Computed values

alpha-Al2O3 (space group R-3c), C on Al's site next to Mg on Al's site / DFT-HSE06 (remark: shallow levels aren't counted) / highest stable charge 3 e
Mo2Zn3O9 (space group P21/m, No. 11), native O interstitial, in the growth limit that most favours this defect / r2SCAN with HSE06 band edges / formation energy with Fermi level at valence band top (charge 0) 2.53 eV / formation energy with Fermi level at valence band top (charge -1) 4.61 eV / formation energy with Fermi level at valence band top (charge -2) 6.86 eV
KOH (space group P21/c, No. 14), (001) facet, terminated by H over O / DFT-r2SCAN / surface energy 0.32 J/m²
double perovskite Ca2NaIO6, native O interstitial / r2SCAN with HSE06 band edges / emission width at 300 K (electron capture at charge +1) 0.68 eV
CaF2 (space group Fm-3m), Na on Ca's site next to a vacancy of Ca / DFT-r2SCAN (remark: the host may rearrange around Na_Ca–v_Ca(0); the host may rearrange around Na_Ca–v_Ca(-1)) / transition level above valence band (0/-1) 0.46 eV
ZrOTe (space group P4/nmm, No. 129), Nb incorporated on the Zr sublattice / r2SCAN+rVV10 with HSE06 band edges / emission width at 300 K (electron capture at charge +1) 0.27 eV
Cu2SrGeSe4 (space group Ama2, No. 40), Sb incorporated on the Ge sublattice, in the growth limit that most favours this defect / r2SCAN with HSE06 band edges / formation energy with Fermi level in mid gap 1.22 eV
ZrBaO3 (space group R-3c, No. 167), native Zr interstitial, in the growth limit that most favours this defect / r2SCAN with HSE06 band edges / formation energy with Fermi level at valence band top (charge -2) 15.90 eV
Ti4ON3 (space group Pm-3m, No. 221), (110) facet, terminated by a half-occupied layer of Ti2N2 over Ti2ON / DFT-r2SCAN / surface energy 2.03 J/m²
bixbyite Sc2O3, diffusion of interstitial Cl, -1 charge state / DFT-r2SCAN (remark: In r2SCAN a form with the displaced host atom further from the guest, or the host further rearranged, lies up to 0.6 eV below the lowest compact form; this method missed its lab check) / migration barrier (in all three dimensions) 1.77 eV
half-Heusler RuTaSb, (111) facet, terminated by Sb over Ru, from the bulk band edges / DFT-r2SCAN / electron affinity 4.13 eV
AlIrY (space group Pnma, No. 62), aluminum–yttrium anti-site defect pair, charge: 0 / DFT-r2SCAN / energy to exchange two nearby atoms 2.19 eV